Relaxed structures from a DFT study of Ru(EtCp)2 adsorbed on bare cubic TaN(100), distorted

They can include metastable forms and reference structures, such as a clean host or a free molecule. Learned potentials proposed many of the starting structures, and made any amorphous part.

A slab (14 C, 18 H, 48 N, 1 Ru and 48 Ta atoms), relaxed in r2SCAN+rVV10 with the first 32 atoms held:
129
Lattice="12.4087 0 0 0 12.4087 0 0 0 29" pbc="T T F"
N 0 0 5
N 3.102 0 5
N 6.204 0 5
N 9.306 0 5
Ta 1.551 1.551 5
Ta 4.653 1.551 5
Ta 7.755 1.551 5
Ta 10.858 1.551 5
N 0 3.102 5
N 3.102 3.102 5
N 6.204 3.102 5
N 9.306 3.102 5
Ta 1.551 4.653 5
Ta 4.653 4.653 5
Ta 7.755 4.653 5
Ta 10.858 4.653 5
N 0 6.204 5
N 3.102 6.204 5
N 6.204 6.204 5
N 9.306 6.204 5
Ta 1.551 7.755 5
Ta 4.653 7.755 5
Ta 7.755 7.755 5
Ta 10.858 7.755 5
N 0 9.306 5
N 3.102 9.306 5
N 6.204 9.306 5
N 9.306 9.306 5
Ta 1.551 10.858 5
Ta 4.653 10.858 5
Ta 7.755 10.858 5
Ta 10.858 10.858 5
Ta 2.892 0.004 7.127
N 4.583 1.392 7.104
N 10.833 1.368 7.11
N 7.786 1.718 7.147
N 1.546 1.758 7.092
Ta 3.268 3.142 7.113
Ta 9.47 3.109 7.138
N 1.554 4.536 7.133
N 7.763 4.467 7.129
N 4.651 4.839 7.123
N 10.831 4.852 7.102
Ta 2.906 6.232 7.127
Ta 9.114 6.213 7.112
N 4.686 7.557 7.08
N 10.816 7.592 7.115
N 7.747 7.939 7.139
N 1.539 7.951 7.076
Ta 9.457 9.323 7.139
N 1.56 10.663 7.127
N 7.743 10.672 7.147
N 4.578 11.024 7.104
N 10.861 11.03 7.143
Ta 9.137 12.376 7.106
Ta 0.128 0.003 7.232
Ta 6.267 0.006 7.21
Ta 6.059 3.099 7.246
Ta 12.284 3.145 7.239
Ta 0.153 6.225 7.17
Ta 3.292 9.264 7.156
Ta 6.043 9.302 7.23
Ta 6.315 6.197 7.299
Ta 12.298 9.287 7.293
Ta 1.466 1.507 9.196
Ta 4.785 1.484 9.23
Ta 7.631 1.45 9.249
Ta 10.946 1.597 9.19
Ta 10.976 4.58 9.195
Ta 7.69 4.739 9.235
Ta 7.648 7.674 9.235
Ta 10.936 7.851 9.21
Ta 10.942 10.811 9.238
Ta 1.448 10.902 9.225
Ta 4.768 10.961 9.221
Ta 7.613 10.972 9.248
N 3.109 3.053 9.258
Ta 4.709 4.609 9.288
N 3.094 6.164 9.257
Ta 4.66 7.771 9.279
N 3.095 9.404 9.288
N 3.082 0.008 9.391
N 9.292 0.002 9.367
N 9.326 3.109 9.378
N 9.306 6.222 9.373
Ta 1.513 7.731 9.367
N 9.305 9.313 9.375
N 0.097 3.142 9.547
N 0.03 6.161 9.487
N 6.265 3.096 9.607
N 6.232 9.321 9.583
N 12.34 0.005 9.667
N 6.15 6.187 9.678
N 0.044 9.331 9.692
Ta 1.728 4.625 9.889
N 6.2 0.004 9.955
H 4.151 8.866 11.436
H 4.422 1.589 11.542
C 2.189 7.693 11.535
C 3.695 7.879 11.546
H 1.452 1.476 11.559
H 1.687 8.58 11.951
Ru 2.358 4.391 12.072
C 1.742 2.239 12.284
H 6.246 7.766 12.286
H 3.16 11.96 12.307
H 6.184 6.016 12.373
C 4.288 6.964 12.402
C 1.977 6.518 12.477
C 4.194 1.434 12.616
H 4.907 11.797 12.56
H 12.172 3.179 12.785
C 5.731 6.931 12.776
C 4.014 12.349 12.868
C 2.998 2.251 12.969
C 0.814 3.063 13.002
C 3.279 6.128 12.98
H 5.076 1.812 13.139
H 1.099 6.556 13.116
H 3.835 12.157 13.927
H 3.452 5.684 13.954
C 2.822 3.046 14.128
C 1.502 3.548 14.152
C 5.964 6.986 14.286
H 7.032 7.019 14.505
H 5.498 7.871 14.723
H 3.605 3.283 14.835
H 5.551 6.108 14.784
H 1.089 4.221 14.889

A slab (14 C, 18 H, 48 N, 1 Ru and 48 Ta atoms), relaxed in r2SCAN+rVV10 with the first 32 atoms held:
129
Lattice="12.4087 0 0 0 12.4087 0 0 0 29" pbc="T T F"
N 0 0 5
N 3.102 0 5
N 6.204 0 5
N 9.306 0 5
Ta 1.551 1.551 5
Ta 4.653 1.551 5
Ta 7.755 1.551 5
Ta 10.858 1.551 5
N 0 3.102 5
N 3.102 3.102 5
N 6.204 3.102 5
N 9.306 3.102 5
Ta 1.551 4.653 5
Ta 4.653 4.653 5
Ta 7.755 4.653 5
Ta 10.858 4.653 5
N 0 6.204 5
N 3.102 6.204 5
N 6.204 6.204 5
N 9.306 6.204 5
Ta 1.551 7.755 5
Ta 4.653 7.755 5
Ta 7.755 7.755 5
Ta 10.858 7.755 5
N 0 9.306 5
N 3.102 9.306 5
N 6.204 9.306 5
N 9.306 9.306 5
Ta 1.551 10.858 5
Ta 4.653 10.858 5
Ta 7.755 10.858 5
Ta 10.858 10.858 5
Ta 2.912 0.023 7.133
Ta 9.117 0.009 7.099
N 4.649 1.37 7.111
N 7.736 1.68 7.147
N 1.555 1.757 7.13
Ta 3.273 3.1 7.133
Ta 9.434 3.09 7.109
N 1.567 4.469 7.116
N 7.739 4.488 7.08
N 4.637 4.843 7.122
N 10.83 4.83 7.115
Ta 2.922 6.214 7.137
Ta 9.109 6.202 7.125
N 4.646 7.572 7.139
N 10.85 7.571 7.118
N 1.59 7.936 7.107
N 7.783 7.941 7.12
Ta 3.291 9.304 7.141
Ta 9.505 9.308 7.125
N 1.585 10.702 7.119
N 7.8 10.664 7.077
N 4.61 11.049 7.113
N 10.869 11.044 7.121
N 10.843 1.389 7.169
Ta 0.122 6.197 7.22
Ta 6.111 9.31 7.23
Ta 12.323 9.311 7.21
Ta 6.353 12.391 7.172
Ta 0.119 0.033 7.269
Ta 6.098 3.101 7.277
Ta 12.258 3.112 7.294
Ta 6.343 6.198 7.257
Ta 1.475 1.468 9.231
Ta 4.766 1.677 9.213
Ta 4.769 4.617 9.211
Ta 1.494 4.654 9.21
Ta 1.442 7.793 9.219
Ta 4.766 7.831 9.246
Ta 7.654 7.804 9.221
Ta 10.976 7.843 9.22
Ta 10.979 10.747 9.224
Ta 1.444 10.797 9.23
Ta 4.731 10.766 9.214
Ta 7.661 10.845 9.187
N 9.303 12.343 9.203
N 9.303 3.099 9.269
Ta 10.933 4.553 9.292
N 9.31 6.281 9.251
Ta 10.899 1.575 9.359
N 3.128 3.108 9.412
Ta 7.729 4.688 9.377
N 3.082 6.202 9.353
N 3.112 9.297 9.419
N 9.322 9.304 9.395
N 3.091 12.39 9.356
N 6.216 0.05 9.457
N 6.318 3.068 9.595
N 6.172 6.236 9.636
N 12.38 6.196 9.584
N 12.368 12.377 9.633
N 0.09 3.062 9.669
Ta 7.937 1.546 9.823
N 6.216 9.323 9.821
N 0.029 9.292 9.881
H 10.284 5.922 11.416
H 7.717 10.715 11.522
C 8.432 4.602 11.563
C 9.903 4.918 11.577
Ru 8.825 1.221 11.919
H 7.856 5.4 12.053
H 10.347 10.885 12.116
H 0.096 4.948 12.2
C 8.182 11.457 12.172
H 0.199 3.195 12.278
C 10.621 3.974 12.277
C 8.351 3.333 12.407
C 9.549 11.453 12.579
C 12.061 4.062 12.669
C 9.702 2.978 12.791
H 12.05 0.965 12.929
H 6.378 0.008 13.096
H 7.516 3.265 13.097
H 12.364 11.655 13.127
C 7.448 12.271 13.092
C 12.171 0.173 13.672
H 9.95 2.522 13.745
C 9.664 12.219 13.766
C 8.371 0.309 14.077
C 12.254 4.132 14.185
H 0.643 0.389 14.28
H 0.902 4.263 14.426
C 10.921 0.058 14.539
H 11.698 4.968 14.614
H 11.915 3.216 14.671
H 8.136 0.966 14.903
H 10.795 0.967 15.138
H 11.058 11.657 15.266

A slab (14 C, 18 H, 48 N, 1 Ru and 48 Ta atoms), relaxed in rev-vdW-DF2 with the first 32 atoms held:
129
Lattice="12.4534 0 0 0 12.4534 0 0 0 29.1044" pbc="T T F"
N 0 0 5.018
N 3.113 0 5.018
N 6.226 0 5.018
N 9.339 0 5.018
Ta 1.557 1.557 5.018
Ta 4.67 1.557 5.018
Ta 7.783 1.557 5.018
Ta 10.897 1.557 5.018
N 0 3.113 5.018
N 3.113 3.113 5.018
N 6.226 3.113 5.018
N 9.339 3.113 5.018
Ta 1.557 4.67 5.018
Ta 4.67 4.67 5.018
Ta 7.783 4.67 5.018
Ta 10.897 4.67 5.018
N 0 6.226 5.018
N 3.113 6.226 5.018
N 6.226 6.226 5.018
N 9.339 6.226 5.018
Ta 1.557 7.783 5.018
Ta 4.67 7.783 5.018
Ta 7.783 7.783 5.018
Ta 10.897 7.783 5.018
N 0 9.339 5.018
N 3.113 9.339 5.018
N 6.226 9.339 5.018
N 9.339 9.339 5.018
Ta 1.557 10.897 5.018
Ta 4.67 10.897 5.018
Ta 7.783 10.897 5.018
Ta 10.897 10.897 5.018
N 4.627 1.394 7.139
N 10.887 1.383 7.139
N 1.554 1.744 7.121
Ta 3.265 3.143 7.147
N 10.883 4.856 7.136
N 4.699 7.601 7.117
N 10.864 7.62 7.146
N 1.548 7.962 7.096
N 4.628 11.063 7.145
Ta 2.935 0.001 7.166
Ta 6.318 0.004 7.24
N 7.807 1.724 7.171
Ta 9.495 3.116 7.183
Ta 12.336 3.15 7.241
N 1.556 4.549 7.168
N 7.785 4.487 7.157
N 4.677 4.842 7.152
Ta 0.147 6.243 7.213
Ta 2.935 6.243 7.156
Ta 9.167 6.227 7.17
N 7.783 7.956 7.162
Ta 3.285 9.313 7.18
Ta 9.489 9.353 7.176
N 1.566 10.713 7.163
N 7.783 10.722 7.168
N 10.9 11.063 7.171
Ta 9.191 12.435 7.16
Ta 0.123 0 7.253
Ta 6.091 3.111 7.269
Ta 6.34 6.221 7.307
Ta 6.085 9.333 7.257
Ta 12.345 9.322 7.298
Ta 1.477 1.517 9.235
Ta 10.955 1.576 9.239
Ta 10.976 4.628 9.244
Ta 4.779 1.521 9.259
Ta 7.695 1.498 9.283
N 3.115 3.062 9.311
Ta 4.698 4.627 9.336
Ta 7.741 4.729 9.279
N 3.118 6.192 9.309
Ta 7.715 7.723 9.276
Ta 4.68 7.804 9.321
Ta 10.955 7.86 9.255
N 3.109 9.431 9.339
Ta 1.46 10.946 9.272
Ta 10.974 10.87 9.281
Ta 4.764 10.954 9.254
Ta 7.68 10.981 9.283
N 3.1 0.005 9.435
N 9.33 0.002 9.445
N 9.348 3.11 9.445
Ta 1.546 7.747 9.401
N 9.34 9.351 9.434
N 0.064 3.153 9.548
N 0.027 6.188 9.53
N 9.347 6.241 9.456
N 6.27 3.114 9.642
N 6.256 9.348 9.623
N 12.397 0.01 9.69
N 6.195 6.212 9.665
N 0.037 9.352 9.676
N 6.216 0.007 9.837
Ta 1.709 4.654 9.901
H 4.164 8.909 11.498
H 1.491 1.471 11.599
H 4.466 1.579 11.619
C 2.204 7.721 11.585
C 3.711 7.911 11.595
H 1.688 8.615 11.988
Ru 2.372 4.409 12.1
C 1.767 2.251 12.323
H 6.284 7.773 12.306
H 6.211 6.014 12.449
C 4.311 6.985 12.446
H 3.213 12 12.448
C 1.99 6.546 12.527
C 4.23 1.459 12.706
H 4.972 11.864 12.71
H 12.22 3.191 12.787
C 5.757 6.952 12.824
C 3.02 2.276 13.029
C 0.823 3.083 13.02
C 3.296 6.149 13.027
C 4.067 12.42 13.002
H 5.111 1.866 13.226
H 1.103 6.578 13.166
H 3.472 5.703 14.008
H 3.889 12.255 14.075
C 2.823 3.086 14.179
C 1.497 3.59 14.175
C 5.991 7.058 14.336
H 7.068 7.08 14.556
H 5.539 7.975 14.743
H 3.6 3.334 14.901
H 1.068 4.273 14.905
H 5.559 6.201 14.872

A slab (14 C, 18 H, 48 N, 1 Ru and 48 Ta atoms), relaxed in vdW-DF2 with the first 32 atoms held:
129
Lattice="12.7711 0 0 0 12.7711 0 0 0 29.8468" pbc="T T F"
N 0 0 5.146
N 3.193 0 5.146
N 6.385 0 5.146
N 9.578 0 5.146
Ta 1.596 1.596 5.146
Ta 4.789 1.596 5.146
Ta 7.981 1.596 5.146
Ta 11.175 1.596 5.146
N 0 3.193 5.146
N 3.193 3.193 5.146
N 6.385 3.193 5.146
N 9.578 3.193 5.146
Ta 1.596 4.789 5.146
Ta 4.789 4.789 5.146
Ta 7.981 4.789 5.146
Ta 11.175 4.789 5.146
N 0 6.385 5.146
N 3.193 6.385 5.146
N 6.385 6.385 5.146
N 9.578 6.385 5.146
Ta 1.596 7.981 5.146
Ta 4.789 7.981 5.146
Ta 7.981 7.981 5.146
Ta 11.175 7.981 5.146
N 0 9.578 5.146
N 3.193 9.578 5.146
N 6.385 9.578 5.146
N 9.578 9.578 5.146
Ta 1.596 11.175 5.146
Ta 4.789 11.175 5.146
Ta 7.981 11.175 5.146
Ta 11.175 11.175 5.146
N 4.706 1.434 7.332
N 1.62 1.843 7.323
Ta 9.761 3.196 7.335
N 1.588 4.668 7.294
N 4.76 4.955 7.338
N 11.117 5.009 7.346
Ta 2.943 6.402 7.343
Ta 9.364 6.407 7.314
N 4.752 7.757 7.326
N 1.613 8.167 7.303
N 1.626 10.987 7.329
N 4.725 11.352 7.331
Ta 9.517 12.596 7.334
Ta 0.18 0.014 7.432
Ta 2.962 0.013 7.364
N 11.146 1.384 7.359
N 8.07 1.672 7.36
Ta 3.397 3.211 7.352
Ta 6.243 3.175 7.418
N 8.018 4.586 7.353
Ta 0.13 6.421 7.371
N 11.087 7.925 7.354
N 7.984 8.191 7.381
Ta 3.422 9.553 7.367
Ta 6.184 9.553 7.423
Ta 9.636 9.737 7.36
N 7.841 11.029 7.371
N 11.316 11.298 7.371
Ta 6.425 0.015 7.495
Ta 12.665 3.241 7.453
Ta 6.443 6.378 7.481
Ta 12.733 9.542 7.556
Ta 7.873 1.45 9.534
Ta 1.5 1.535 9.485
Ta 4.975 1.509 9.538
Ta 11.33 1.675 9.489
N 3.25 3.18 9.524
Ta 11.399 4.621 9.511
N 3.165 6.365 9.539
Ta 11.272 8.13 9.54
N 3.184 9.617 9.514
Ta 1.462 11.088 9.546
Ta 4.916 11.331 9.536
N 3.182 0.011 9.642
N 9.664 3.215 9.582
Ta 4.93 4.862 9.603
Ta 7.854 4.974 9.557
N 9.497 6.442 9.582
Ta 4.852 7.9 9.598
Ta 7.794 7.879 9.559
N 9.564 9.589 9.621
Ta 11.284 11.059 9.575
Ta 7.826 11.313 9.565
N 9.572 12.769 9.62
N 0.007 6.357 9.744
Ta 1.486 7.99 9.727
N 6.466 3.195 9.791
N 6.378 9.614 9.817
N 0.184 3.227 9.88
N 12.738 12.739 9.882
N 12.769 9.605 10.182
N 6.392 0.01 10.301
Ta 1.88 4.721 10.263
N 6.399 6.383 10.267
H 4.137 9.214 11.812
C 2.2 7.994 11.956
C 3.705 8.24 12.017
H 1.547 1.701 12.15
H 4.486 1.66 12.051
H 1.648 8.86 12.345
Ru 2.458 4.599 12.491
H 6.271 8.199 12.842
C 1.857 2.398 12.92
C 2.007 6.818 12.913
C 4.309 7.358 12.905
H 3.301 12.41 12.991
C 4.336 1.563 13.144
H 6.243 6.459 13.058
H 5.063 12.272 13.141
C 3.304 6.471 13.447
C 5.745 7.389 13.358
C 4.185 0.059 13.479
H 12.671 3.324 13.542
H 1.095 6.783 13.497
H 5.249 1.957 13.6
C 3.149 2.394 13.556
C 0.959 3.203 13.71
H 3.463 5.996 14.407
H 4.076 12.687 14.556
C 3.028 3.178 14.738
C 1.7 3.671 14.835
C 5.896 7.575 14.889
H 6.953 7.631 15.157
H 5.409 8.495 15.221
H 3.839 3.4 15.418
H 5.455 6.741 15.438
H 1.322 4.329 15.603

A slab (48 N and 48 Ta atoms), relaxed in vdW-DF2 with the first 32 atoms held:
96
Lattice="12.7711 0 0 0 12.7711 0 0 0 29.8468" pbc="T T F"
N 0 0 5.146
N 3.193 0 5.146
N 6.385 0 5.146
N 9.578 0 5.146
Ta 1.596 1.596 5.146
Ta 4.789 1.596 5.146
Ta 7.981 1.596 5.146
Ta 11.175 1.596 5.146
N 0 3.193 5.146
N 3.193 3.193 5.146
N 6.385 3.193 5.146
N 9.578 3.193 5.146
Ta 1.596 4.789 5.146
Ta 4.789 4.789 5.146
Ta 7.981 4.789 5.146
Ta 11.175 4.789 5.146
N 0 6.385 5.146
N 3.193 6.385 5.146
N 6.385 6.385 5.146
N 9.578 6.385 5.146
Ta 1.596 7.981 5.146
Ta 4.789 7.981 5.146
Ta 7.981 7.981 5.146
Ta 11.175 7.981 5.146
N 0 9.578 5.146
N 3.193 9.578 5.146
N 6.385 9.578 5.146
N 9.578 9.578 5.146
Ta 1.596 11.175 5.146
Ta 4.789 11.175 5.146
Ta 7.981 11.175 5.146
Ta 11.175 11.175 5.146
N 4.728 1.405 7.325
N 1.66 1.814 7.319
Ta 9.71 3.245 7.32
N 1.647 4.62 7.328
N 4.737 4.959 7.327
Ta 9.447 6.335 7.32
N 4.726 7.766 7.32
N 1.657 8.177 7.325
Ta 9.637 9.731 7.34
N 1.65 10.998 7.326
N 4.735 11.352 7.326
Ta 9.52 12.619 7.34
Ta 0.19 0.026 7.408
Ta 2.954 0.012 7.378
N 11.139 1.441 7.365
N 8.046 1.677 7.355
Ta 3.436 3.182 7.377
Ta 6.226 3.166 7.406
N 7.967 4.593 7.394
N 11.19 4.987 7.395
Ta 0.161 6.413 7.407
Ta 2.949 6.397 7.376
N 11.112 7.903 7.356
N 8.018 8.14 7.363
Ta 3.431 9.567 7.378
Ta 6.196 9.553 7.407
N 7.866 11.028 7.378
N 11.291 11.323 7.379
Ta 12.701 3.212 7.484
Ta 6.454 6.369 7.483
Ta 12.723 9.588 7.513
Ta 6.433 12.764 7.513
Ta 7.847 1.436 9.544
Ta 4.947 1.469 9.548
Ta 1.456 1.719 9.533
Ta 11.33 1.747 9.545
Ta 1.45 4.686 9.537
Ta 4.935 4.892 9.538
Ta 7.825 7.834 9.544
Ta 4.929 7.86 9.534
Ta 1.437 8.11 9.547
Ta 11.307 8.144 9.543
Ta 1.455 11.078 9.548
Ta 4.929 11.272 9.547
N 3.182 0.006 9.596
N 3.206 3.206 9.586
N 9.631 3.191 9.597
Ta 11.323 4.645 9.568
Ta 7.832 4.934 9.567
N 3.179 6.374 9.585
N 9.525 6.389 9.595
N 3.204 9.574 9.596
N 9.599 9.585 9.607
Ta 11.317 11.047 9.573
Ta 7.838 11.304 9.571
N 9.555 12.765 9.607
N 12.745 0.011 9.8
N 6.434 3.175 9.787
N 12.723 6.405 9.786
N 6.409 9.568 9.8
N 0.024 3.198 10.287
N 6.361 6.381 10.287
N 0.017 9.591 10.288
N 6.368 12.759 10.289
